rutile titanium(IV) oxide (under uniaxial strain of +1.2% in the [001] direction) was studied in GFN1-xTB (tight binding), where its computed band gap equals 1.47 eV. In the lab, unstrained TiO2 (rutile, P42/mnm) shows a band gap of 3.0 eV (bulk).